Calculations on the reaction Ru(C2H5)Cp(CO)2(g) + 5/2 N2H4(g) → Ru(s) + C2H4(g) + 5 HCN(g) + 2 CO(g) + 11/2 H2(g) with optB88-vdW//rev-vdW-DF2 (remark: this method missed its lab check, putting depositions too far uphill) yield an electronic energy of reaction of 7.41 eV, a free energy change of the reaction at 200 °C, 1 bar of each gas of -1.09 eV, a free energy change of the reaction at 300 °C, 1 bar of each gas of -2.51 eV and a free energy change of the reaction at 400 °C, 1 bar of each gas of -3.94 eV.
Calculations on the reaction MoBr4(g) + SiH4(g) → Mo(s) + SiBr4(g) + 2 H2(g) with rev-vdW-DF2 (remark: this method missed its lab check, putting depositions too far uphill) yield an electronic energy of reaction of -2.17 eV, a free energy change of the reaction at 200 °C, 1 bar of each gas of -2.50 eV, a free energy change of the reaction at 300 °C, 1 bar of each gas of -2.56 eV and a free energy change of the reaction at 400 °C, 1 bar of each gas of -2.62 eV.